Mo(110) clean surface, reaction SiH3* → SiH2* + H* (further dissociation; following SiH4 → SiH3* + H*; the grafted Si is bonded to three Mo of the surface), 1.12 nm² simulation cell by r2SCAN+rVV10 (remark: not checked against measurements; no saddle was found) -> energy barrier measured from the start of the path 0.00 eV
the reaction CoH(tmeda)Cl* → Co(tmeda)Cl* + H* on Al/Co-terminated CoAl(110), tmeda: tetramethylethylenediamine by r2SCAN+rVV10//rev-vdW-DF2 (remark: this method puts whole depositions too far uphill; the energy of spin polarization is rev-vdW-DF2's; the program warned about an electronic state; the slab's lower magnetic state isn't used) -> surface reaction energy ΔE, each adsorbate in its own cell -0.06 eV
bare Cu(111) surface, ordered monolayer of the phosphonic acid C6H7O3P (R-PO(OH)2 → RPO3* + H2, R = phenyl), molecular coverage 5.21 nm⁻², 2 per periodic cell by rev-vdW-DF2 (remark: this kind of calculation missed its lab check; includes a rearrangement of the surface; without spin, though the layer may be magnetic) -> ML thickness (top atom of uncoated substrate to top atom of film, leaving out H) 6.9 Å
low-density a-InGaZnO₄ (ρ = 5.53 g/cm³), O atom (bonded to 2 In and 2 Zn; 3.46 Å from the defect) at interstitial H (charge -1; as a hydroxyl; nearest metals Ga at 2.4 Å, Zn at 2.5 Å, In at 3.1 Å, Ga at 3.4 Å and Zn at 3.6 Å) by r2SCAN (remark: not checked against measurements; a learned potential made the glass; metals trap two of the electrons, and in HSE06 such forms are almost never as stable as charge +1; includes a lasting rearrangement of the glass; without the cell's charged background, about 0.2 eV higher per unit of positive charge; with the core hole its sign may differ) -> ΔEB(O 1s, initial state) with respect to the pristine-film O average -0.16 eV, initial-state oxygen 1s core-electron binding energy minus that of the same atom without the defect 0.20 eV
RuO(acac)(a) → RuO(a) + acac(a) on ruthenium(0001), acac: acetylacetonate by harmonic transition-state theory on rev-vdW-DF2 (remark: this method missed its lab check on barriers; close to its periodic image, so may depend on the cell's size; the barrier may be too low, as DFT didn't follow the whole path) -> log10 k_fwd (s⁻¹) at 200 °C 5.3, log10 k_fwd (s⁻¹) at 300 °C 6.7, log10 k_fwd (s⁻¹) at 400 °C 7.6, log10 of the reverse rate constant in s⁻¹ at 300 °C, per site at unit coverages 6.8
N(CH₃)₂* → CH₃NCH₂* + H* on the Si-terminated CoSi₂(111) surface by harmonic transition-state theory on optB88-vdW//rev-vdW-DF2 (remark: the same calculation in rev-vdW-DF2 missed its lab check on barriers) -> log10 k_fwd (s⁻¹) at 200 °C 2.7, log10 k_fwd (s⁻¹) at 300 °C 4.6, log10 k_fwd (s⁻¹) at 400 °C 6.0, log10 of the reverse rate constant in s⁻¹ at 300 °C, per site at unit coverages 6.6
rutile tin dioxide, Y_{Sn}, most favourable atomic arrangement for each defect charge by HSEsol (remark: not checked against measurements) -> (0/+) level relative to the valence band maximum 0.23 eV, pressure coefficient of the (+1/0) transition level relative to the valence band maximum -2 meV/GPa, pressure coefficient of the depth of the (+1/0) charge transition level below the conduction band edge 55 meV/GPa
*WF₃ → *WF₂ + *F on t-WSi₂(112) (tetragonal phase, Si-terminated) by RPBE//rev-vdW-DF2 (remark: this method puts whole depositions too far uphill) -> surface reaction energy ΔE, each adsorbate in its own cell -1.55 eV
B substituting for Si at the coincidence interface of B20 CoSi(001) with Ta-terminated WC-type TaN(0001), one solute per 1.54 nm² of interface, lattice-matched at 8:21 surface cells with a 0° twist, mismatch strain of -0.5% and -1.5% taken up by TaN by r2SCAN (remark: not checked against measurements; an idealized interface, with no sites tried inside the TaN; the host has moments that may be an artifact; the interface was relaxed in a higher electronic state) -> impurity segregation energy at the most favourable site with respect to a substitutional lattice site in bulk CoSi (negative = exothermic) -1.51 eV
interstitial O in a stack of orthorhombic Hf0.5Zr0.5O2 between TiN(111) electrodes with 5.6 more O per nm², within the electrode, d = 2.6 Å from interface 1, 6.3×10¹³ cm^-2 by HSE06 (remark: one site in one model; run without spin) -> Q_Bader(O) -1.24 e
interstitial O near the interfaces of HfO₂ on an interfacial SiO₂ layer on Si(001), d = 0.6 Å into Si from interface 1, upper SiO₂/Si(001) face, 2-fold Si coordination for q = 0, 2-fold for q = -2 by HISS (remark: one site in one model; shallow levels aren't counted) -> defect charge stable across the Si bandgap 0.00 e
antipolar o-HfO₂ (210) film (Pbca, freestanding, 7 cation layers thick), indices in the a, b, c = 10.0, 5.2, 5.0 Å setting, adsorbate-free by r2SCAN+rVV10 (remark: not checked against measurements) -> mean QTAIM charge of the cations in cation plane 7 from the surface with the higher vacuum level 2.57 e
Ga-doped rocksalt Al₀.₇₅Sc₀.₂₅N with 8.33% of the cation sites substituted, zero external stress, random alloy modelled by one Al₃₂Sc₁₂Ga₄N₄₈ SQS by r2SCAN+rVV10 -> effective coordination number (ECN) of N 5.8, mean bond distance of N to its bonded neighbours 2.082 Å
gaseous B(NCO)3, name: tris(isocyanato)borane by ωB97M-V without VV10//ωB97X-D3(BJ) -> μ 0.00 D
vacancy-compensated Mg-doped HfO₂ in the antipolar Pbca structure, 3.12% Mg on cation sites, 1.56% V_O on O sites, lattice-matched to the polar phase's (111) plane under -2% biaxial strain, own minimum-energy orientation, cation disorder from a single Hf₃₁MgO₆₃ SQS by LDA (remark: not checked against measurements) -> smallest of the three pseudocubic lattice parameters 4.921 Å, second-longest pseudocubic lattice parameter 4.979 Å, longest pseudocubic axis 5.135 Å
(2×1) Si(100) with one hydrogen atom chemisorbed on each atom of the surface dimers, etch step (*Si)2(*SiH)Si(NH2) + HF(g) → (*Si)2SiF(NH2) + *SiH2 (HF breaking the Si-Si dimer bond), lateral cell size: 1.18 nm² by r2SCAN+rVV10 -> final-state length of the newly formed Si–F bond 1.62 Å, final-state length of the newly formed Si–H bond 1.48 Å